alpha-quartz O₂Si, pair made of a C-on-O substitution and H in an interstitial position, spin-polarized, total moment 0 μB at charge state +1 and 1 μB at charge state 0 by DD-r2SCAN -> transition level above valence band (+1/0) 3.07 eV, transition level below conduction band (+1/0) 7.51 eV
InGaZnO₄ (amorphous, low density, 5.24 g/cm³), O atom (of a hydroxyl; neighbours In at 2.14 Å (which has 6 O), In at 2.17 Å (5 O); H at 0.967 Å; 0.97 Å from the defect) at interstitial H (charge +1; as a hydroxyl; nearest metals In at 2.6 Å, In at 2.7 Å, Ga at 3.0 Å, Ga at 3.1 Å and Zn at 3.1 Å) by LAK ΔSCF on r2SCAN geometries (remark: a learned potential made the glass; without the cell's charged background, about 0.2 eV higher per unit of positive charge) -> core-level O 1s binding-energy shift (relative to its element's mean in the defect-free film) 1.31 eV
Al(CH3)2Cl2 adsorbed on Al/Ir-terminated IrAl(110) by rev-vdW-DF2 (remark: some starts fell apart, so it may be short-lived) -> net Bader charge on the adsorbate -0.24 e, work function change on adsorption (one adsorbate per 1.02 nm²) -0.29 eV, highest harmonic wavenumber of the adsorbate 3018 cm-1
(111)-oriented silicon passivated with one hydrogen atom on each topmost atom, ordered monolayer of the alkene C13H26 (Si-H* + R-CH=CH2 → Si-CH2CH2R*, R = undecyl), coverage 5.21 molecules nm⁻², 2 per surface cell by rev-vdW-DF2 (remark: this kind of calculation missed its lab check; such tilts were far too large) -> mean tilt of the tails from the surface normal 39.5 degrees
beta-N₄Si₃, pair made of a C-on-Si substitution and an O-on-N substitution, charge -2, C1 symmetry, atom: the defect's O, with 2 Si as neighbours by r²SCAN -> bond angle Si-O-Si 154 degrees
dissociation step *CH₂C(C)C(C)CHCHC → *CH₂C(C)CCHCHC + *C on the (0001) facet of Ru by harmonic transition-state theory on rev-vdW-DF2 (remark: this method missed its lab check on barriers) -> log10 of the forward rate constant in s⁻¹ (200 °C) -0.6, log10 of the forward rate constant in s⁻¹ (300 °C) 1.8, log10 of the forward rate constant in s⁻¹ (400 °C) 3.5, log10 of the backward rate constant in s⁻¹ (300 °C, per site at unit coverages) 3.9
amorphous indium gallium oxide with an atomic In:Ga ratio of 2:1, In atom (bonded to 5 O; 2.91 Å from the defect) at interstitial H (charge -1; as a hydroxyl; nearest metals In at 2.5 Å, Ga at 2.5 Å, In at 2.6 Å, In at 2.6 Å and In at 2.9 Å) by r²SCAN (remark: not checked against measurements; a learned potential made the glass; it may ionize in a larger cell; metals trap two of the electrons, and in HSE06 such forms are almost never as stable as charge +1; includes a lasting rearrangement of the glass; without the cell's charged background, about 0.2 eV higher per unit of positive charge; with the core hole its sign may differ) -> initial-state In 1s binding-energy shift (relative to its element's mean in the defect-free film) -0.05 eV, initial-state In 1s binding-energy shift (relative to the same atom without the defect) 0.08 eV
pristine Mo(110), reaction [O]* + Mo(CO)6 → [O]Mo(CO)5* + CO at a full inhibitor layer of pivalic acid (bound by tBuCOOH → C5H9O* + O* + ½ H2; 2.6 per nm²), 10 Pa gas pressure, 1.54 nm² cell by transition-state theory on rev-vdW-DF2//r2SCAN+rVV10 (remark: not checked against measurements; no saddle was found; the products lie above the transition state; with estimated vibrations) -> log10 of the forward rate per site in s⁻¹, ignoring the reverse reaction (250 °C) -12.3